{"formula": "Pt2Co3Fe5", "sg": "P4/mmm", "xc": "r2SCAN", "density of states within about 0.2 eV of the Fermi level [states/eV per atom]": 0.462, "spin polarisation near the Fermi level [%]": -47.68, "shear modulus (Hill average) [GPa]": 100.5, "Young's modulus (Hill average) [GPa]": 259.6, "elastic constant C11 [GPa]": 331.0, "elastic constant C12 [GPa]": 114.7}
{"formula": "Mo2C (dimolybdenum carbide)", "sg": "P-31m", "case": "(10-10) facet, 18.0 Å thin film", "xc": "r2SCAN", "density of states within about 0.2 eV of the Fermi level [states/eV per atom]": 0.699}
{"formula": "ZnMgSrGe2", "sg": "I-4m2", "case": "(100) facet, 8.8 Å thin film", "xc": "SG4", "density of states within about 0.2 eV of the Fermi level [states/eV per atom]": 0.340}
{"formula": "Ga4Ba", "sg": "I4/mmm", "xc": "HSEsol", "density of states within about 0.2 eV of the Fermi level [states/eV per atom]": 0.220}
{"formula": "LaCuNiGe2", "sg": "P4/nmm", "case": "(100) surface, 8.4 Å film", "xc": "PBEsol", "density of states within about 0.2 eV of the Fermi level [states/eV per atom]": 0.623}
{"formula": "In2PdZr", "sg": "Cmcm", "case": "(010) facet, 10.4 Å thin film", "xc": "LDA", "density of states within about 0.2 eV of the Fermi level [states/eV per atom]": 0.605}
{"formula": "ZnCaBa", "case": "(100)-oriented slab, with a thickness of about 14 Å, orientation given in the ordered crystal's own axes", "xc": "LDA", "density of states within about 0.2 eV of the Fermi level [states/eV per atom]": 0.884}
{"formula": "ordered Ta0.5Nb1.5C", "sg": "Pmn21", "case": "(010) facet, 10.9 Å thin film", "xc": "HSE06", "density of states within about 0.2 eV of the Fermi level [states/eV per atom]": 0.330}